Simulation summary

When a Ga atom (bonded to 4 O; 2.95 Å from the defect) at interstitial H (charge -1; as a hydroxyl; nearest metals Zn at 2.6 Å, In at 2.7 Å, Ga at 2.7 Å, Zn at 2.8 Å and Ga at 2.9 Å) in low-density a-InGaZnO4 model with ρ = 4.75 g·cm⁻³ is calculated with HSE06 on r²SCAN geometries (remark: such values missed their lab check; a learned potential made the glass; metals trap two of the electrons, and in HSE06 such forms are almost never as stable as charge +1; includes a lasting rearrangement of the glass; the sign means little, as η is near 1), the quadrupole interaction constant C_Q of the ⁷¹Ga nucleus is -22.7 MHz.
We ran r²SCAN on a Ga atom (bonded to 4 O; 3.71 Å from the defect) at an O vacancy holding two H (charge +2; as one H on metal and a hydroxyl; the missing O was bonded to 1 Ga and 3 Zn; nearest metals Ga at 1.7 Å, Zn at 2.1 Å, Zn at 2.2 Å, Zn at 2.7 Å and Ga at 3.0 Å) in amorphous multicomponent oxide with In, Ga and Zn cations in a mole ratio of 1:3:2 (remark: such values missed their lab check; a learned potential made the glass; includes a lasting rearrangement of the glass) and found that its quadrupole interaction constant C_Q of the ⁷¹Ga nucleus is 20.2 MHz and its EFG asymmetry parameter η is 0.03.
When a Ga atom (bonded to 5 O; 3.65 Å from the defect) at interstitial H (charge +1; as a hydroxyl; nearest metals Ga at 2.4 Å, Zn at 2.8 Å, In at 2.8 Å, In at 3.4 Å and In at 3.5 Å) in amorphous multicomponent oxide with In, Ga and Zn cations in a mole ratio of 2:3:1 is calculated with HSE06 on r²SCAN geometries (remark: such values missed their lab check; a learned potential made the glass), the quadrupole interaction constant C_Q of the ⁷¹Ga nucleus is 18.6 MHz.
When a Ga atom (bonded to 5 O; 2.61 Å from the defect) at interstitial H (charge +1; as a hydroxyl; nearest metals Ga at 2.4 Å, Ga at 2.5 Å, Ga at 2.6 Å, Ga at 2.7 Å and Ga at 3.2 Å) in a-Ga2O3 is calculated with HSE06 on r²SCAN geometries (remark: such values missed their lab check; a learned potential made the glass), the quadrupole interaction constant C_Q of the ⁷¹Ga nucleus is 15.1 MHz.
When a Ga atom (bonded to 4 O; to 5 O without the defect; 2.38 Å from the defect) at an O vacancy (charge 0; the missing O was bonded to 3 Ga; nearest metals Ga at 1.6 Å, Ga at 1.8 Å, Ga at 2.4 Å, Zn at 2.7 Å and Ga at 3.5 Å) in amorphous multicomponent oxide with In, Ga and Zn cations in a mole ratio of 1:2:1 is calculated with HSE06 on r²SCAN geometries (remark: such values missed their lab check; a learned potential made the glass; the sign means little, as η is near 1), the quadrupole interaction constant C_Q of the ⁷¹Ga nucleus is -20.4 MHz.
When a Ga atom (bonded to 4 O; 2.42 Å from the defect) at interstitial H (charge -1; as a hydroxyl; nearest metals Ga at 2.4 Å, Ga at 2.5 Å, In at 2.6 Å, Ga at 2.7 Å and In at 2.9 Å) in amorphous multicomponent oxide with In, Ga and Zn cations in a mole ratio of 1:4:1 is calculated with LAK on r²SCAN geometries (remark: such values missed their lab check; a learned potential made the glass; metals trap two of the electrons, and in HSE06 such forms are almost never as stable as charge +1; includes a lasting rearrangement of the glass), the quadrupole interaction constant C_Q of the ⁷¹Ga nucleus is 11.3 MHz.
We ran HSE06 on r²SCAN geometries on a Ga atom (bonded to 4 O; 3.36 Å from the defect) at interstitial H (charge +1; as a hydroxyl; nearest metals Zn at 2.6 Å, Ga at 2.7 Å, Zn at 2.8 Å, Zn at 2.8 Å and In at 2.9 Å) in amorphous multicomponent oxide with In, Ga and Zn cations in a mole ratio of 5:1:6 (remark: such values missed their lab check; a learned potential made the glass) and found that its quadrupole interaction constant C_Q of the ⁷¹Ga nucleus is -18.0 MHz.
We ran LAK on r²SCAN geometries on a Ga atom (bonded to 5 O; 3.82 Å from the defect) at an O vacancy holding one H (charge +1; as H on metal; the missing O was bonded to 3 In and 1 Zn; nearest metals Zn at 2.0 Å, In at 2.2 Å, In at 2.5 Å, In at 2.5 Å and In at 3.6 Å) in amorphous multicomponent oxide with In, Ga and Zn cations in a mole ratio of 3:1:2 (remark: such values missed their lab check; a learned potential made the glass) and found that its quadrupole interaction constant C_Q of the ⁷¹Ga nucleus is -13.7 MHz.